| formula | space group | theory | result |
|---|---|---|---|
| monoclinic Hf5ZrC6 | C2/m | r2SCAN | mean atomic volume 12.6 Å^3/atom |
| triclinic Mg7PtMo16O56 | P1 | HSE06 | mean atomic volume 16.3 Å^3/atom |
| orthorhombic RaTiN2 | Cmce | r²SCAN+rVV10 | mean atomic volume 18.5 Å^3/atom |
| monoclinic Na2SeS4 | C2/c | HSE06+D3 | calculated VBM–CBM gap 2.11 eV |
| NaCa3SiS3 | I-43m | r2SCAN | net magnetization 0.00 μ_B/atom |
| tetragonal Cu2RhSiSe4 (101) surface | I-42m | RPBE | adsorption energy of CO calculated with the RPBE functional -1.34 eV |
| monoclinic K4CuCl5 | C2/m | HSE06 | calculated smallest direct band-gap energy Eg,dir 4.89 eV |
| orthorhombic Cd3TeS2 (010) surface | Fdd2 | the study of adsorption in HSE06+D4 (starting from r²SCAN+rVV10's structures) | CO adsorption energy (HSE06+D4) -0.31 eV |